1. gupeiite (Fe3Si), beryllium substitutional on silicon (Be_Si), 1 in 8: mBEEF (remark: doubtful) net magnetic moment of the simulation cell (spin only) 50.57 μ_B